Calculated properties

Zr2MnPt [P4/mmm] | r²SCAN | width of hyperbolic range 0.00 eV | mean interband ε2 from 800 to 2500 nm 48
Hf₃NiIr₂Ga₂Al [Amm2] | r²SCAN | field gradient Vzz (Ni) 3.79 ×10²¹ V/m² | field gradient's asymmetry (Ni) 0.44 | quadrupole coupling size (Ni) 14.8 MHz | highest NQR line (Ni) 7.65 MHz | field gradient Vzz (Ga) 4.42 ×10²¹ V/m² | field gradient's asymmetry (Ga) 0.65
Ti₆RuTe₂ [P6̄2m] | r²SCAN | permittivity at 633 nm (ε1) -1.2 | permittivity at 633 nm (ε2) 23
HfAgAuZn [F4̄3m] | r²SCAN | unscreened plasma energy of free electrons 4.82 eV | lowest plasmon 12.54 eV | interband onset 0.47 eV | plasmonic quality −ε1/ε2 at 633 nm 0.41 | sunlight absorbed by an opaque piece 45 % | daylight through a 10 nm film 40 %
FeSe₃O₉ [Cc] | r²SCAN+U | electron density of states mass 4.5 m_e | effective density of conduction states at 300 K 2.4e+20 per cm³ | distance to the next conduction band of its spin 0.06 eV | hole density of states mass 25 m_e | effective density of valence states at 300 K 3.1e+21 per cm³ | distance to the next valence band of its spin 1.32 eV
BaZnFe₆O₁₁ [R3̄m] | r²SCAN+U | electrons per atom (filled shells, Ba 5p) 5.9 | band centre from the valence band top (filled shells, Ba 5p) -11.46 eV | electrons per atom (filled shells, Zn 3d) 9.9 | band centre from the valence band top (filled shells, Zn 3d) -4.69 eV | electrons per atom (filled shells, Fe 3d) 5.7 | band centre from the valence band top (filled shells, Fe 3d) -5.86 eV
Ca₄AgIn₁₂ [Im3̄m] | r²SCAN | elastic constant (C11) 77.5 GPa | elastic constant (C12) 29.2 GPa | elastic constant (C44) 17.7 GPa
Sn₃SeS₂ [P3̄m1], tin-119 Mössbauer spectra | r²SCAN+rVV10 | mean isomer shift against CaSnO3 or SnO2 3.75 mm/s
CeNiRhSi₂ [P4/nmm] | r²SCAN | electrons per atom (filled shells, Ce 5d) 2.5 | band centre from the Fermi level (filled shells, Ce 5d) -2.96 eV | electrons per atom (filled shells, Ce 4f) 1.1 | band centre from the Fermi level (filled shells, Ce 4f) -0.63 eV | electrons per atom (filled shells, Ni 3d) 8.8 | band centre from the Fermi level (filled shells, Ni 3d) -2.50 eV
K₄PtO₄ [C2/m] | r²SCAN | sizes of spin moments (with spin-orbit coupling, Pt) 0.60 μB
Cu₈Sn [I4/mmm] | r²SCAN | width of hyperbolic range 0.00 eV | mean interband ε2 from 800 to 2500 nm 30
KSrNpO₄ [I4mm] | r²SCAN+U | mean Bader basin volume (K) 19.3 Å³ | mean Bader basin volume (Sr) 19.2 Å³ | mean Bader basin volume (Np) 14.8 Å³ | mean Bader basin volume (O) 17.1 Å³